First-principles data

Fe4IrTi in F-43m, #216, AFM ↑↑↓↓ by DFT-r2SCAN => DOS within ~0.2 eV of E_F 1.112 states/eV per atom, maximum local spin moment 2.336 μB